hybrid DFT (HSE06) gives Ag1 Cu1 Ga1 In1 Te4 [I-4, No. 82] a valence-band N_v*K* at the HSE06 level of 1.0, a minimum effective mass of holes over all directions at the HSE06 level of 0.35 m_0, a largest principal hole effective mass (HSE06) of 0.47 m_0, a smallest HSE06-calculated vertical energy distance from the hole band to the next band near the VB edge of 0.02 eV, an assured hole complexity factor calculated with the HSE06 hybrid functional of 1.0 and an assured hole density-of-states effective mass (HSE06) of 0.43 m_0.
DFT (r2SCAN) gives Mn3 Ru2 Si3(11-22) surface [P63/mcm, No. 193] an E_vac − E_F of 4.73 eV.